crystal & system & method & remark & result \\
\hline
the gas-phase reaction CH3CH2SH + cyclo[CH2SiH2CH2SiH2] → CH3CH2SSiH2CH2SiH2CH3 & second reactant: a molecular model of a carbosilane ring of two Si; surface modeled: a low-k organosilicate & transition-state theory with Eckart tunneling on PW6B95-D3(BJ)//ωB97X-D3(BJ) & not checked against measurements & log10 of the rate constant in cm³ molecule⁻¹ s⁻¹ (100 °C, high-pressure limit) -37.5; log10 of the rate constant in cm³ molecule⁻¹ s⁻¹ (200 °C, high-pressure limit) -32.8; log10 of the rate constant in cm³ molecule⁻¹ s⁻¹ (300 °C, high-pressure limit) -29.7; log10 of the rate constant in cm³ molecule⁻¹ s⁻¹ (400 °C, high-pressure limit) -27.4 \\
the gas-phase silylation B(CH3)3 + SiH4 → CH3B(CH3)SiH3 + CH4 & - & transition-state theory with Eckart tunneling on r²SCAN-D4//ωB97X-D3(BJ) & not checked against measurements & log10 of the rate constant in cm³ molecule⁻¹ s⁻¹ (100 °C, high-pressure limit) -29.2; log10 of the rate constant in cm³ molecule⁻¹ s⁻¹ (200 °C, high-pressure limit) -25.8; log10 of the rate constant in cm³ molecule⁻¹ s⁻¹ (300 °C, high-pressure limit) -23.5; log10 of the rate constant in cm³ molecule⁻¹ s⁻¹ (400 °C, high-pressure limit) -21.9 \\
gas-phase oxidative addition of CH3OH to RhCl(CO) to form RhH(CH3O)Cl(CO) & - & transition-state theory with Eckart tunneling on PBE0-D3(BJ)//ωB97X-D3(BJ) & the same calculation in ωB97M-V missed its lab check on rates; needs a change of spin, so may be far slower; may be far slower at low pressure & log10 of the rate constant in cm³ molecule⁻¹ s⁻¹ (100 °C, singlet path, high-pressure limit) -19.2; log10 of the rate constant in cm³ molecule⁻¹ s⁻¹ (200 °C, singlet path, high-pressure limit) -18.1; log10 of the rate constant in cm³ molecule⁻¹ s⁻¹ (300 °C, singlet path, high-pressure limit) -17.4; log10 of the rate constant in cm³ molecule⁻¹ s⁻¹ (400 °C, singlet path, high-pressure limit) -16.8 \\
gas-phase abstraction Ni(tmeda)Cl2 + H → Ni(CH3N(CH3)CH2CHN(CH3)CH3)Cl2 + H2 & tmeda: tetramethylethylenediamine & transition-state theory with Eckart tunneling on PW6B95-D3(BJ)//ωB97X-D3(BJ) & not checked against measurements; spin-contaminated & log10 of the rate constant in cm³ molecule⁻¹ s⁻¹ (100 °C, high-pressure limit) -14.9; log10 of the rate constant in cm³ molecule⁻¹ s⁻¹ (200 °C, high-pressure limit) -13.9; log10 of the rate constant in cm³ molecule⁻¹ s⁻¹ (300 °C, high-pressure limit) -13.2; log10 of the rate constant in cm³ molecule⁻¹ s⁻¹ (400 °C, high-pressure limit) -12.7 \\